DFT results

Within r2SCAN, a random mixed crystal of In0.933Sc0.067N (space group P6_3mc) is found to have a mean nearest-neighbour In–N distance of 2.16 Å and a mean nearest-neighbour Sc–N distance of 2.11 Å. Within r2SCAN, a random mixed crystal of W0.762Mo0.238Si2 (space group I4/mmm) is found to have a mean nearest-neighbour W–Si distance of 2.61 Å and a mean nearest-neighbour Mo–Si distance of 2.61 Å. A random mixed crystal of MoS1.771Se0.229 (space group R3m) was studied in r2SCAN+rVV10, where its mean nearest-neighbour Mo–S distance equals 2.40 Å and its mean nearest-neighbour Mo–Se distance equals 2.52 Å. Within r2SCAN+rVV10, a random alloy of Cd0.75Mg0.25GeAs2 (space group I-42d) is found to have a mean nearest-neighbour Cd–As distance of 2.64 Å and a mean nearest-neighbour Mg–As distance of 2.60 Å. A random alloy of VAlO3 (space group C2/c) was studied in r2SCAN+U, where its mean nearest-neighbour V–O distance equals 2.02 Å and its mean nearest-neighbour Al–O distance equals 1.93 Å. A random mixed crystal of CuIn0.9Sc0.1O2 (space group R-3m) was studied in r2SCAN, where its mean nearest-neighbour In–O distance equals 2.18 Å and its mean nearest-neighbour Sc–O distance equals 2.13 Å. A random mixed crystal of CdS0.25Te0.75 (space group P6_3mc) was studied in r2SCAN+rVV10, where its mean nearest-neighbour Cd–S distance equals 2.58 Å and its mean nearest-neighbour Cd–Te distance equals 2.81 Å. A random alloy of Ga0.5Al1.5O3 (space group R-3c) was studied in r2SCAN, where its mean nearest-neighbour Ga–O distance equals 1.98 Å and its mean nearest-neighbour Al–O distance equals 1.92 Å. Within r2SCAN+rVV10, a random alloy of Pb0.109Mg0.891S (space group Fm-3m) is found to have a mean nearest-neighbour Pb–S distance of 2.82 Å and a mean nearest-neighbour Mg–S distance of 2.63 Å. A random mixed crystal of InP0.889Sb0.111 (space group F-43m) was studied in r2SCAN+rVV10, where its mean nearest-neighbour In–P distance equals 2.56 Å and its mean nearest-neighbour In–Sb distance equals 2.76 Å. Within r2SCAN+rVV10, a random mixed crystal of In0.622Ga0.378As (space group F-43m) is found to have a mean nearest-neighbour In–As distance of 2.62 Å and a mean nearest-neighbour Ga–As distance of 2.47 Å. A random mixed crystal of TaIr2.25Co0.75 (space group Pm-3m) was studied in r2SCAN, where its mean nearest-neighbour Ta–Ir distance equals 2.73 Å, its mean nearest-neighbour Ta–Co distance equals 2.70 Å, its mean separation between nearest-neighbor iridium atoms equals 2.74 Å, its mean nearest-neighbour Ir–Co distance equals 2.70 Å and its mean separation between nearest-neighbor cobalt atoms equals 2.71 Å. A random alloy of Cu2HgSiSe1.5S2.5 (space group Pmn21) was studied in r2SCAN, where its mean nearest-neighbour Cu–Se distance equals 2.43 Å, its mean nearest-neighbour Cu–S distance equals 2.30 Å, its mean nearest-neighbour Hg–Se distance equals 2.65 Å, its mean nearest-neighbour Hg–S distance equals 2.60 Å, its mean nearest-neighbour Si–Se distance equals 2.29 Å and its mean nearest-neighbour Si–S distance equals 2.15 Å. A random mixed crystal of In0.5La1.5O3 (space group Ia-3) was studied in r2SCAN, where its mean nearest-neighbour In–O distance equals 2.28 Å and its mean nearest-neighbour La–O distance equals 2.43 Å. Within r2SCAN, a random alloy of Zn0.875Mg0.125GeAs2 (space group I-42d) is found to have a mean nearest-neighbour Zn–As distance of 2.46 Å and a mean nearest-neighbour Mg–As distance of 2.56 Å. Within r2SCAN+U, a random mixed crystal of Ni1.75Mg0.25GeO4 (space group Fd-3m) is found to have a mean nearest-neighbour Ni–O distance of 2.06 Å and a mean nearest-neighbour Mg–O distance of 2.06 Å. A random mixed crystal of Hf0.25Sc0.75B2 (space group P6/mmm) was studied in r2SCAN, where its mean nearest-neighbour Hf–B distance equals 2.52 Å and its mean nearest-neighbour Sc–B distance equals 2.52 Å. Within r2SCAN+U, a random mixed crystal of LuV0.75Ni0.25O3 (space group Pnma) is found to have a mean nearest-neighbour V–O distance of 1.99 Å and a mean nearest-neighbour Ni–O distance of 2.06 Å. Within r2SCAN, a random alloy of CaZn3.7Ni1.3 (space group P6/mmm) is found to have a mean separation between nearest-neighbor zinc atoms of 2.61 Å, a mean nearest-neighbour Zn–Ni distance of 2.51 Å and a mean separation between nearest-neighbor nickel atoms of 2.52 Å. Within r2SCAN, a random mixed crystal of Cr0.75Zn0.25Pt3 (space group Pm-3m) is found to have a mean nearest-neighbour Cr–Pt distance of 2.75 Å and a mean nearest-neighbour Zn–Pt distance of 2.76 Å. Within r2SCAN, a random alloy of Sn0.119Ti0.881O2 (space group P42/mnm) is found to have a mean nearest-neighbour Sn–O distance of 2.04 Å and a mean nearest-neighbour Ti–O distance of 1.97 Å. A random mixed crystal of MoSe1.778S0.222 (space group P6_3/mmc) was studied in r2SCAN+rVV10, where its mean nearest-neighbour Mo–Se distance equals 2.53 Å and its mean nearest-neighbour Mo–S distance equals 2.41 Å. A random alloy of Bi2Te1.133Se1.867 (space group R-3m) was studied in r2SCAN+rVV10, where its mean nearest-neighbour Bi–Te distance equals 3.13 Å and its mean nearest-neighbour Bi–Se distance equals 2.98 Å. Within r2SCAN, a random alloy of LuV0.25P0.75O4 (space group I41/amd) is found to have a mean nearest-neighbour V–O distance of 1.70 Å and a mean nearest-neighbour P–O distance of 1.54 Å.